Simulation summary

LDA (VWN) gives a sheet of WMoS2Se2 (Cm) (1 layer) a hole mass (harmonic mean over directions) of 0.509 m_e.